At the r²SCAN+rVV10 level, an isolated slab with 6 metal-atom layers built from bulk ferroelectric Pca21 ZrO₂ in the (101) orientation (P ∥ c, 1×2 cell, 1 O²⁻ moved (P− face → P+ face) per 74 Å²) (remark: not checked against measurements) shows a diagonal component of the surface stress tensor along the 5.06 Å cell edge (tension positive) of -1.16 N/m, a transverse surface stress (90° to the 5.06 Å cell axis, tensile > 0) of 4.75 N/m and a shear surface stress abs(f_12) (axis 1 along the 5.06 Å lattice vector) of 0.28 N/m.